In the lab, unstrained AgCrO2 (delafossite type, R-3m) shows a density of 6.63 g/cm³. PBEsol predicts that monoclinic AgCrO2 (space group C2/m) (-0.75% (010) biaxial strain) has a length of lattice vector a of 4.946 Å, a cell length b of 2.982 Å, a cell length c of 6.383 Å, a theoretical density of 6.978 g cm⁻³, an average nearest-neighbor distance of 1.993 Å and a shortest Cr–neighbor distance in the first coordination shell of 1.964 Å.

GFN1-xTB (tight binding) gives trigonal Pt3S6Se2Ti (space group P3m1) (-2.4% (0001) biaxial strain) a density of electronic states g(E) within roughly 0.4 eV on either side of the Fermi level of 0.680 states/eV per atom, a strain energy of 5.946 meV atom⁻¹ and a mean in-plane stress σ∥ (positive = tensile) of -1.963 GPa.

PBEsol predicts that monoclinic Ge2Si6TaTi2V (space group C2) (-3% strain along the [010] axis, no transverse cell relaxation) has a density of electronic states g(E) within roughly 0.4 eV on either side of the Fermi level of 0.315 states/eV per atom, a strain energy of 14.08 meV atom⁻¹ and an axial stress under uniaxial loading (tensile positive) of -11.10 GPa.

PBE predicts that an atomically thin sheet of MoReS4 (ε_biax = +1.6% in plane) has an average nearest-neighbor distance of 2.397 Å, a geometric thickness (center to center of the outermost atoms) of 3.177 Å, a shortest Mo–neighbor distance in the first coordination shell of 2.406 Å and a maximum distance from Mo to its first-shell neighbors of 2.471 Å.

revPBE predicts that tetragonal Al2FeLa3O9 (space group P4/mmm) (at 12 GPa) (remark: doubtful: the k-mesh, or the interpolation on it, may be too coarse) has a magnetic moment per atom of 0.1 μB per atom.

PBE+D3(BJ) gives monoclinic AlAs2B7N6 (space group Pm) a formation energy per atom of -0.6 eV atom⁻¹.

PBEsol predicts that monoclinic IrNi6PdSi8 (space group Pm) has a calculated energy band gap of 0.0 eV.

PBEsol gives monoclinic B8FeV (space group P2/m) a formation energy per atom of -0.3 eV atom⁻¹.

PBEsol+D3(BJ) predicts that trigonal AlBN2 (space group P3m1) (uniaxial [11-20] strain of -1%) has a calculated energy band gap of 3.9 eV.

PBE predicts that tetragonal MgO6Sr2W (space group I4/m) (-2.4% (001) biaxial strain) has a frequency of the lowest Γ-point optical mode (negative values denote imaginary frequencies) of 81.60 cm⁻¹, a mean electronic dielectric constant ε∞ of 4.362, a static refractive index n(0) averaged over directions of 2.089 and a ne − no of 0.022.

Experimentally, MnPd (CuAuI type, P4/mmm) has an ordered moment of 4.4 μB (for Mn, 298 K, neutron diffraction). BLYP predicts that tetragonal MnPd (space group P4/mmm) has a density of electronic states g(E) within roughly 0.4 eV on either side of the Fermi level of 0.512 states/eV per atom and a largest single-site spin moment (m_max) of 3.776 μ_B.

r2SCAN gives KCrS2 (space group R-3m) (-1.2% biaxial strain in the (0001) plane) a magnetic moment per atom of 0.8 μB per atom.